Within DFT (LDA), Ba2TbSbO6 in #225 is found to have a largest local magnetic moment (spin contribution) of 5.868 μ_B.

Within DFT (PBEsol), zircon-type gadolinium vanadate (-0.75% biaxial strain in the (100) plane) is found to have a largest local magnetic moment (spin contribution) of 6.783 μ_B, an E_strained − E_unstrained of 1.838 meV/atom and an average of the two in-plane principal stresses (tension taken as positive) of -2.561 GPa.

Mn6Te5S in #146 (-0.8% uniaxial strain along [11-20]) was studied in DFT (LDA), where its largest local magnetic moment (spin contribution) equals 4.229 μ_B.

Within DFT (PBEsol), PuGe2 in #15 (+2.25% uniaxial strain along [001]) is found to have a largest local magnetic moment (spin contribution) of 4.945 μ_B.